Simulation summary

HSE06 predicts that interstitial Sc in Sc11Nb3O24 (P1) (remark: further charges may be stable) has a (2+/+) level relative to the valence band maximum of 3.65 eV and a (2+/+) level's depth below the conduction band minimum of 0.88 eV. HSE06 predicts that In vacancy in In7AlAs8 (F-43m) (site 4a at 0 0 0) has a (3+/+) level relative to the valence band maximum of 0.30 eV and a (3+/+) level's depth below the conduction band minimum of 0.40 eV. r2SCAN with HSE06 band edges gives V_{Sr} in BaSrZn2O2Se2 (P3m1) (remark: further charges may be stable) a (4+/-) level relative to the valence band maximum of 0.90 eV, a (4+/-) level's depth below the conduction band minimum of 2.23 eV, a (-/2-) level relative to the valence band maximum of 1.29 eV and a (-/2-) level's depth below the conduction band minimum of 1.84 eV. r2SCAN with HSE06 band edges predicts that interstitial O in α-Ga4GeO8 (C2/m) has a (2+/+) level relative to the valence band maximum of 0.45 eV. DD-RSH-CAM predicts that V_{Te} in rock salt PbTe (remark: further charges may be stable) has a (2+/0) level relative to the valence band maximum of 0.68 eV and a (2+/0) level's depth below the conduction band minimum of 0.25 eV. r2SCAN with HSE06 band edges gives Cr_{Zn} in wurtzite ZnO (remark: further charges may be stable) a (2+/+) level relative to the valence band maximum of 1.78 eV and a (2+/+) level's depth below the conduction band minimum of 0.74 eV. HSE06 predicts that Al_{i} in Li3AlN2 (Ia-3) (remark: further charges may be stable) has a (3+/2+) level relative to the valence band maximum of 3.25 eV, a (3+/2+) level's depth below the conduction band minimum of 0.90 eV, a (2+/+) level relative to the valence band maximum of 3.61 eV and a (2+/+) level's depth below the conduction band minimum of 0.54 eV. DD-RSH-CAM gives Mo_{As} in tilasite (CaMg(AsO4)F) a (0/-) level relative to the valence band maximum of 6.68 eV and a (0/-) level's depth below the conduction band minimum of 2.15 eV. r2SCAN with HSE06 band edges predicts that Ti_{Al} in AlN (P4_2/mnm) has a (0/-) level relative to the valence band maximum of 5.11 eV and a (0/-) level's depth below the conduction band minimum of 0.09 eV. HSE06 predicts that V_{Sn} in orthorhombic Ca2Sn (remark: further charges may be stable) has a (2+/+) level relative to the valence band maximum of 0.12 eV, a (2+/+) level's depth below the conduction band minimum of 0.28 eV, a (+/0) level relative to the valence band maximum of 0.35 eV and a (+/0) level's depth below the conduction band minimum of 0.04 eV. HSE06 gives As_{i} in ordered GaSb0.75As0.25 (I-42m) a (+/-) level relative to the valence band maximum of 0.59 eV and a (+/-) level's depth below the conduction band minimum of 0.29 eV. r2SCAN with HSE06 band edges predicts that Ta_{Po} in PoO2 (Fm-3m) (remark: further charges may be stable) has a (+/0) level relative to the valence band maximum of 2.58 eV. HSE06 gives V_{Sc} in CaSc2TiO6 (R3) (Wyckoff position 3a (0, 0, 0.72)) (remark: further charges may be stable) a (3+/2+) level relative to the valence band maximum of 0.56 eV. r2SCAN with HSE06 band edges predicts that Nb on Zr's site in monoclinic ZrO2 (P21/c) has a (+/0) level relative to the valence band maximum of 3.92 eV, a (+/0) level's depth below the conduction band minimum of 1.28 eV and a (0/-) level's depth below the conduction band minimum of 0.80 eV. HSE06 predicts that Sn_{Bi} in tetradymite Bi2Te2S has a (+/-) level relative to the valence band maximum of 0.37 eV and a (+/-) level's depth below the conduction band minimum of 0.41 eV. r2SCAN with HSE06 band edges gives Ti_{Nb} in R-Nb2O5 (remark: further charges may be stable) a (2+/+) level relative to the valence band maximum of 1.04 eV, a (2+/+) level's depth below the conduction band minimum of 2.69 eV, a (+/-) level relative to the valence band maximum of 1.12 eV and a (+/-) level's depth below the conduction band minimum of 2.60 eV.